Calculated properties

Rb₃ZnMn₂F₉ in P3̄m1, no. 164
functional: r2SCAN+U
V/N: 15 Å³/atom